Task: estimate the LAK on r2SCAN geometries result for an O atom (bonded to 1 In, 1 Ga and 1 Zn; to 1 In, 1 Ga and 2 Zn without the defect; 2.23 Å from the defect) at an O vacancy (charge 0; the missing O was bonded to 1 In, 2 Ga and 1 Zn; nearest metals Ga at 1.7 Å, Zn at 1.8 Å, In at 2.4 Å, Ga at 2.5 Å and Ga at 3.4 Å) in low-density a-InGaZnO₄ (ρ = 5.53 g/cm³) (remark: such values missed their lab check; a learned potential made the glass).
Answer: ¹⁷O quadrupole coupling C_Q (eQV_zz/h) 4.75 MHz